Calculated properties

SnHgBr6, ultrathin sheet
functional: PBE+D3(BJ)
remark: doubtful
electron effective mass m*: 1.82 mₑ

SiC (P3m1, trigonal), -3% biaxial strain in the (10-10) plane
functional: r2SCAN
electron effective mass m*: 0.36 mₑ
expt.: unstrained SiC (alpha, wurtzite, P63mc): electron mass 0.6 m_e (300 K)

BiScYLaO6 (Pm, monoclinic)
functional: LDA
electron effective mass m*: 0.99 mₑ

HfSiC2 (R3m)
functional: PBEsol
remark: doubtful
electron effective mass m*: 0.45 mₑ

KInS2 (R-3m), +1.5% biaxial strain in the (0001) plane, other dimensions held
functional: TASK
electron effective mass m*: 0.53 mₑ

Sb2CO5 (Imm2), at 4.5 GPa
functional: PBE+D3(BJ)
electron effective mass m*: 0.58 mₑ

Sc2InBN4 (Cm, monoclinic), -0.75% biaxial strain in the (010) plane
functional: r2SCAN
electron effective mass m*: 0.21 mₑ

SrCsBr3 (P1, triclinic)
functional: PBE+D3(BJ)
electron effective mass m*: 0.37 mₑ